Computed values

Formula; Space group; Case; Theory; Remark; Result
trigonal ordered In0.5Sc0.5N; P3m1; -; DFT (PBEsol); -; bulk modulus B 156 GPa
rhombohedral Sn2MgAs2; R-3m; -; PET-MAD-S 1.6 (machine-learned potential); -; cell volume per atom 24.2 Å^3/atom
rhombohedral ordered LuTe0.5S0.5; R-3m; -; r2SCAN meta-GGA; -; "density of states within about 0.2 eV of the Fermi energy 0.321 states/eV per atom; mean carrier speed at the Fermi energy 3.890 10⁵ m/s"
Hf2TiS5Se; P3m1; -; HSE06+D3(BJ); doubtful; "photon energy at which the absorption coefficient reaches 10 μm⁻¹ 2.155 eV; reflectance (589 nm) 33.04 %; RI at 589 nm 3.649; Im(ñ) at 589 nm 0.430; RI at 193 nm 2.359; Im(ñ) at 193 nm 1.499"
rhombohedral Zn4Cd3S5Se2; R3m; -; DFT (PBEsol); -; calculated Eg (direct) 0.596 eV
Hf2VMoN2; Amm2; -; r2SCAN+rVV10; -; formation energy -1.05 eV/atom
calcite-type MnCO3; -; +2% [0001] uniaxial strain; HSE06 hybrid DFT; -; total magnetic moment per atom 0.00 μB per atom
cubic Al3Pu; -; -; HSE03; doubtful: the cells may be in different spin or electronic states, so their differences needn't come from the stated change; density of states within about 0.4 eV of the Fermi energy 0.585 states/eV per atom
tetragonal Al2CoRh4Cr; P4/mmm; -; DFT-LDA; -; "density of states within about 0.2 eV of the Fermi energy 1.394 states/eV per atom; spin polarization near the Fermi level -15.49 %; maximum site-projected spin moment 2.238 μB"
orthorhombic PtCo5WTi; Pmm2; -; mBEEF; -; density of states within about 0.2 eV of the Fermi energy 0.758 states/eV per atom
trigonal TiMgN2; P3m1; -; DFT (PBEsol); -; "C33 409.0 GPa; C44 1.77 GPa; Poisson's ratio νH in the Hill approximation 0.417"
AgLiIn2Te4; C2; -; HSE06 hybrid DFT; -; calculated bandgap 1.70 eV